Computed values

Within ωB97X-D3(BJ), the transition state of the gas-phase silylation Mo(CH2CHCH2)Cp(CO)2 + Si2Cl6 → Mo(SiCl3)Cp(CO)2 + SiCl3CH2CHCH2 (singlet path) is found to have a Mo-C distance (breaking bond) of 2.18 Å, a Mo–C Mayer BO (bond being broken) of 1.57, a length of the Si-Si bond being cleaved of 3.28 Å, a Mayer BO (Si-Si, breaking) of 0.24, a distance between the Mo and Si atoms of the bond being made of 4.21 Å and a Mayer bond order of the developing molybdenum–silicon bond of 0.00.